Simulation summary

We ran r2SCAN on ilmenite lithium niobate (under +3% shear between [11̄00] and [112̄0]) and found that its strain-induced change in total energy is 1.799 meV per atom and its stress in shear is 1.719 GPa. When AtCl3 (space group Cmc21) (+1.8% shear strain between [100] and [001]) is calculated with PET-MAD-S 1.6+D3(BJ) (machine-learned potential) (remark: doubtful: it relaxed to a cell whose proportions differ from the given one's by over 8%), the strain-induced change in total energy is 0.130 meV per atom and the stress in shear is 0.063 GPa. We ran r2SCAN on LaK₂RbBr₆ (space group R3) (ε_biax = +1% in the (0001) plane, all other strains zero) and found that its strain-induced change in total energy is 0.825 meV per atom and its mean in-plane normal stress in the tension-positive convention is 0.310 GPa. We ran EAM (force field) on PdNiPt₈ (space group P4/m) ((001) in-plane biaxial strain of -1.6%) and found that its strain-induced change in total energy is 5.886 meV per atom and its mean in-plane normal stress in the tension-positive convention is -4.083 GPa. When wurtzite gallium phosphide (ε_biax = +3.6% in the (101̄0) plane, all other strains zero) is calculated with PBEsol, the strain-induced change in total energy is 29.90 meV per atom and the mean in-plane normal stress in the tension-positive convention is 6.427 GPa. When wurtzite cadmium selenide (space group P6₃mc) ((101̄0) in-plane biaxial strain of -2%) is calculated with Stillinger-Weber (force field), the strain-induced change in total energy is 7.696 meV per atom and the mean in-plane normal stress in the tension-positive convention is -2.273 GPa. We ran PET-OMAD-S (machine-learned potential) on silver(II) sulfate (space group P1̄) ((010) in-plane biaxial strain of -3%) and found that its strain-induced change in total energy is 2.847 meV per atom and its mean in-plane normal stress in the tension-positive convention is -1.207 GPa. We ran LDA on Sb4Se3 (space group R-3m) (-1% uniaxial strain along [1-100]) and found that its strain-induced change in total energy is 0.542 meV per atom and its axial stress under uniaxial loading (tensile positive) is -0.567 GPa. When Sc3As2S (space group P-3m1) (+2.4% biaxial strain in the (0001) plane) is calculated with PET-OMAD-S (machine-learned potential), the strain-induced change in total energy is 9.856 meV per atom and the mean in-plane normal stress in the tension-positive convention is 3.505 GPa. We ran Stillinger-Weber (force field) on ordered Cd₀.₅Hg₀.₅S (space group I4̄2d) ((100) in-plane biaxial strain of +0.5%) and found that its strain-induced change in total energy is 0.392 meV per atom and its mean in-plane normal stress in the tension-positive convention is 0.495 GPa. When L12 SnPd₃ (space group Pm3̄m) ((110) in-plane biaxial strain of +1%) is calculated with MACE-MPA-0 (machine-learned potential), the strain-induced change in total energy is 2.479 meV per atom and the mean in-plane normal stress in the tension-positive convention is 2.369 GPa. We ran SOGGA on B20 RuGe (space group P2₁3) (ε = -3% along [001], all other strain components zero) and found that its strain-induced change in total energy is 13.36 meV per atom and its axial stress under uniaxial loading (tensile positive) is -10.56 GPa. We ran r2SCAN on Al₃GaYN₅ (space group Imm2) ((100) in-plane biaxial strain of +1.5%) and found that its strain-induced change in total energy is 6.453 meV per atom and its mean in-plane normal stress in the tension-positive convention is 5.684 GPa. We ran rVV10 on Mo₃S₃Se₂Te (space group P3m1) (under uniaxial strain of -0.8% in the [11̄00] direction) and found that its strain-induced change in total energy is 0.622 meV per atom and its axial stress under uniaxial loading (tensile positive) is -1.236 GPa. When ordered Hg₀.₅Zn₀.₅Se₀.₅S₀.₅ (space group Cc) (ε = +2.4% along [010], all other strain components zero) is calculated with MACE-MPA-0 (machine-learned potential), the strain-induced change in total energy is 3.680 meV per atom and the axial stress under uniaxial loading (tensile positive) is 1.921 GPa. When V₂TaSiC₄ (space group P3m1) ((101̄0) in-plane biaxial strain of +2%) is calculated with PET-OMat-S (machine-learned potential), the strain-induced change in total energy is 9.411 meV per atom and the mean in-plane normal stress in the tension-positive convention is 6.354 GPa. We ran optB88-vdW on palladium diselenide (space group P2₁/c) ((001) in-plane biaxial strain of -1%) and found that its strain-induced change in total energy is 0.619 meV per atom and its mean in-plane normal stress in the tension-positive convention is -0.354 GPa. We ran MACE-MPA-0 (machine-learned potential) on Al₂InNP₂ (space group I4̄m2) (under uniaxial strain of -1.5% in the [001] direction) and found that its strain-induced change in total energy is 0.817 meV per atom and its axial stress under uniaxial loading (tensile positive) is -0.975 GPa. When Zn4SSeTe2 (space group Cm) (-3% uniaxial strain along [010]) is calculated with PBEsol, the strain-induced change in total energy is 5.277 meV per atom and the axial stress under uniaxial loading (tensile positive) is -2.355 GPa. We ran GFN1-xTB (tight binding) on graphite (carbon) (space group P6₃/mmc) (under +1.2% shear between [112̄0] and [0001]) and found that its strain-induced change in total energy is 0.003 meV per atom and its stress in shear is 0.011 GPa. We ran EDIP (force field) on hexagonal diamond silicon (space group P6₃/mmc) ((0001) in-plane biaxial strain of -1.5%) and found that its strain-induced change in total energy is 6.331 meV per atom and its mean in-plane normal stress in the tension-positive convention is -3.433 GPa. When 2H-WSe2 (space group P63/mmc) (+1.2% shear strain between [11-20] and [1-100]) is calculated with r²SCAN+D3(BJ), the strain-induced change in total energy is 0.748 meV per atom and the stress in shear is 0.971 GPa. When ordered In₀.₇₅Ga₀.₂₅As₀.₂₅P₀.₂₅Sb₀.₅ (space group Cm) ((001) in-plane biaxial strain of -1%) is calculated with r2SCAN, the strain-induced change in total energy is 1.747 meV per atom and the mean in-plane normal stress in the tension-positive convention is -0.963 GPa. When D03-ordered triiron aluminide ((001) in-plane biaxial strain of +1%) is calculated with MEAM (force field), the strain-induced change in total energy is 1.685 meV per atom and the mean in-plane normal stress in the tension-positive convention is 2.274 GPa. When Ba₂Sb (space group I4/mmm) (ε = -1.5% along [110], all other strain components zero) is calculated with PET-OMat-S (machine-learned potential), the strain-induced change in total energy is 1.287 meV per atom and the axial stress under uniaxial loading (tensile positive) is -0.638 GPa. When silver(III) oxide (space group Fdd2) (ε = +3% along [001], all other strain components zero) is calculated with AM05, the strain-induced change in total energy is 1.696 meV per atom and the axial stress under uniaxial loading (tensile positive) is 1.829 GPa. When MoHfSi₂C₄ (space group P3m1) ((0001) in-plane biaxial strain of +1%) is calculated with HSE03, the strain-induced change in total energy is 3.148 meV per atom and the mean in-plane normal stress in the tension-positive convention is 4.046 GPa. When In₃CdBa (space group I4̄m2) (under uniaxial strain of -2% in the [100] direction) is calculated with PET-MAD-S 1.6 (machine-learned potential), the strain-induced change in total energy is 2.129 meV per atom and the axial stress under uniaxial loading (tensile positive) is -1.146 GPa. We ran r2SCAN on c-indium oxide ((001) in-plane biaxial strain of -1.2%) and found that its strain-induced change in total energy is 3.052 meV per atom and its mean in-plane normal stress in the tension-positive convention is -3.142 GPa. We ran r²SCAN+D3(BJ) on WSTe (space group R3m) (ε_biax = -1.5% in the (0001) plane, all other strains zero) and found that its strain-induced change in total energy is 7.338 meV per atom and its mean in-plane normal stress in the tension-positive convention is -3.698 GPa. When zinc-blende Si₀.₅Ge₀.₅ (under uniaxial strain of +1.5% in the [110] direction) is calculated with r2SCAN, the strain-induced change in total energy is 2.315 meV per atom and the axial stress under uniaxial loading (tensile positive) is 2.299 GPa. When SnSi₆C (space group P4̄2m) ((001) in-plane biaxial strain of -2.4%) is calculated with HSEsol, the strain-induced change in total energy is 13.19 meV per atom and the mean in-plane normal stress in the tension-positive convention is -5.015 GPa.